First-principles data

Compound  Symmetry  System  Theory  Bulk modulus B$_0$ [GPa]
SrZnO2  P3m1  at 0.5 GPa  CHGNet 0.3.0 (machine-learned potential)  84
RuPtGeSi  P2$_1$, #4  -  PET-OMat-S (machine-learned potential)  190